Calculations on a 2D sheet of SnSeTe with PBE (remark: doubtful) yield a work function of 5.3 eV.
Calculations on a 2D sheet of VSe2 (with the lattice vectors of SnSe2) with PBE yield a work function of 5.7 eV.
Calculations on a 2D sheet of MoS2 (with the lattice vectors of TaS2) with PBE yield a work function of 5.3 eV.
With r2SCAN, we obtain for a sheet of MoReSe4 a work function of 4.4 eV.
Calculations on a 2D sheet of ZrSnS2Se2 with SCAN (remark: doubtful) yield a work function of 6.2 eV.
With WC, we obtain for a 2D sheet of CrSbS3 (isotropic in-plane strain of +1.2%) (remark: doubtful) a work function of 5.0 eV.
Calculations on a 2D sheet of ReTe2 with PBE yield a work function of 3.9 eV.
Calculations on a 2D sheet of NbSe2 with PBEsol yield a work function of 5.0 eV.